Calculated properties

PBEsol run on tetragonal AlGa2N3 (I-4m2, no. 119) finished: heat of formation = -0.9 eV/atom
PET-MAD-S 1.6 (machine-learned potential) run on orthorhombic SiTiC (Cmmm, no. 65) finished: heat of formation = -0.1 eV/atom
r2SCAN run on rhombohedral ordered Zr0.5Ti0.5N (R-3m, no. 166) finished: heat of formation = -1.9 eV/atom
PET-OMat-S (machine-learned potential) run on trigonal AgAuInSb (P3m1, no. 156) finished: heat of formation = -0.1 eV/atom
vdW-DF-cx run on tetragonal ordered Ta0.5Nb0.5C (P4/mmm, no. 123) finished: heat of formation = -0.7 eV/atom
PBE+D3 run on rhombohedral CsO3Br (R3m, no. 160) finished: heat of formation = -0.7 eV/atom [experimental value: formation enthalpy -374.5 kJ/mol, or -0.7763 eV/atom (single crystal, 298 K)]
LAK run on tetragonal PbSe2 (lead diselenide) (P42/mnm, no. 136) (remark: doubtful: it includes the strain energy of another functional's geometry) finished: heat of formation = 0.1 eV/atom
LDA run on cubic Ga3BAs4 (P-43m, no. 215) finished: heat of formation = -0.1 eV/atom
PBE run on rhombohedral ZnK4As2 (R-3m, no. 166) finished: heat of formation = -0.5 eV/atom
r2SCAN run on hexagonal LaYO3 (lanthanum yttriate) (P-6m2, no. 187) (remark: doubtful: it includes the strain energy of another functional's geometry) finished: heat of formation = -3.5 eV/atom
LDA run on rhombohedral MgPbSe2 (R-3m, no. 166) (remark: doubtful: it includes the strain energy of another functional's geometry) finished: heat of formation = -0.9 eV/atom
LDA run on MgZnSe2 (P3m1) (remark: doubtful: it includes the strain energy of another functional's geometry) finished: heat of formation = -0.9 eV/atom
SCAN run on trigonal BAl2PAs2 (P3m1, no. 156) (remark: doubtful: it includes the strain energy of another functional's geometry) finished: heat of formation = -0.3 eV/atom
PBEsol run on cubic Laves phase Al2Sc finished: heat of formation = -0.5 eV/atom [experimental value: formation enthalpy -141.6 kJ/mol (reaction calorimetry)]
PET-OMat-S (machine-learned potential) run on cubic Li2NaAs (Fm-3m, no. 225) finished: heat of formation = -0.6 eV/atom
revPBE run on CsS2 (I4/mmm) finished: heat of formation = -0.7 eV/atom
PET-OMAD-S (machine-learned potential) run on rhombohedral ZnCdSeTe (R3m, no. 160) finished: heat of formation = -0.4 eV/atom
LDA run on trigonal AlYScN3 (P3m1, no. 156) finished: heat of formation = -1.8 eV/atom
PBEsol run on MgZn2SSe2 (I-4m2) finished: heat of formation = -0.9 eV/atom
r2SCAN run on tetragonal AlIrTi2 (P4/mmm, no. 123) finished: heat of formation = -0.6 eV/atom
PBE run on tetragonal SbGa2AlN4 (P-4m2, no. 115) finished: heat of formation = -0.2 eV/atom
r2SCAN+rVV10 run on tetragonal AgAlTe2 (silver aluminum ditelluride) (I-42d, no. 122) (remark: doubtful: it includes the strain energy of another functional's geometry) finished: heat of formation = -0.4 eV/atom
PET-OMat-S (machine-learned potential) run on rock salt titanium(IV) carbide (Fm-3m, no. 225) finished: heat of formation = -0.9 eV/atom [experimental value: formation enthalpy -0.959 eV/atom (NaCl type, 298 K)]
SevenNet-l3i5 (machine-learned potential) run on tetragonal HgNa2O2 (I4/mmm, no. 139) finished: heat of formation = -1.1 eV/atom
RPBE run on rock salt hafnium(IV) carbide (Fm-3m, no. 225) finished: heat of formation = -1.0 eV/atom [experimental value: formation enthalpy -208 kJ/mol (NaCl-type)]
PBEsol run on tetragonal MoSrSe4 (I41/a, no. 88) finished: heat of formation = -0.7 eV/atom
PET-OMat-S+D3(BJ) (machine-learned potential) run on Cs2AgBiCl6 double perovskite (Fm-3m) finished: heat of formation = -1.6 eV/atom
LAK run on TiWTaC (P-6m2) (remark: doubtful: it includes the strain energy of another functional's geometry) finished: heat of formation = -0.3 eV/atom
LDA run on tetragonal VSb2 (vanadium diantimonide) (I4/mcm, no. 140) finished: heat of formation = -0.1 eV/atom
PET-OMAD-S (machine-learned potential) run on rhombohedral ZnTe (zinc telluride) (R3m, no. 160) finished: heat of formation = -0.4 eV/atom [experimental value: ZnTe (F-43m): formation enthalpy -119.3 kJ/mol (298 K)]
PET-MAD-S 1.6 (machine-learned potential) run on tetragonal TaTiGe2 (P4mm, no. 99) finished: heat of formation = -0.3 eV/atom
vdW-DF run on LaNbS4 (C2/c) (remark: doubtful: it includes the strain energy of another functional's geometry) finished: heat of formation = -1.6 eV/atom